Simulation summary

tetragonal BaCu6As2 (space group P4/mmm) | r²SCAN | lattice constant a: 4.155 Å | lattice constant c: 8.809 Å